Computed values

crystal	symmetry	case	theory	result
Ru2TaGe	C2/m	-	a learned potential, harmonic, on a structure that the potential relaxed and DFT didn't	lowest zone-center optical phonon frequency (MLIP, imaginary shown as negative) 78 1/cm; maximum phonon frequency at Γ from a machine-learned interatomic potential (no NAC) 280 1/cm; minimum phonon frequency over cell-doubling q-points with a machine-learned interatomic potential (negative values denote imaginary frequencies) 48 1/cm; largest imaginary phonon frequency from a machine-learning potential (given as negative, 0 if none) 0 1/cm; phonon ω_max (MLIP) 293 1/cm; ⟨ωph⟩ (ML potential) 165 1/cm
YIrH3	P-3m1	element: H	PET-OMat, harmonic (on a structure that the potential relaxed and DFT didn't)	lowest zone-center optical phonon frequency (MLIP, imaginary shown as negative) 85 1/cm; maximum phonon frequency at Γ from a machine-learned interatomic potential (no NAC) 1829 1/cm; minimum phonon frequency over cell-doubling q-points with a machine-learned interatomic potential (negative values denote imaginary frequencies) 53 1/cm; largest imaginary phonon frequency from a machine-learning potential (given as negative, 0 if none) 0 1/cm; phonon ω_max (MLIP) 1829 1/cm; ⟨ωph⟩ (ML potential) 691 1/cm
ZnCN2 (zinc carbodiimide)	C2/c	-	a learned potential, harmonic, on a structure that the potential relaxed and DFT didn't	lowest zone-center optical phonon frequency (MLIP, imaginary shown as negative) 54 1/cm; maximum phonon frequency at Γ from a machine-learned interatomic potential (no NAC) 2275 1/cm; minimum phonon frequency over cell-doubling q-points with a machine-learned interatomic potential (negative values denote imaginary frequencies) 23 1/cm; largest imaginary phonon frequency from a machine-learning potential (given as negative, 0 if none) 0 1/cm; phonon ω_max (MLIP) 2297 1/cm; ⟨ωph⟩ (ML potential) 566 1/cm
PbGe2S4	Ama2	-	a learned potential, harmonic, on a structure that the potential relaxed and DFT didn't	lowest zone-center optical phonon frequency (MLIP, imaginary shown as negative) 16 1/cm; maximum phonon frequency at Γ from a machine-learned interatomic potential (no NAC) 410 1/cm; minimum phonon frequency over cell-doubling q-points with a machine-learned interatomic potential (negative values denote imaginary frequencies) -12 1/cm; phonon ω_max (MLIP) 429 1/cm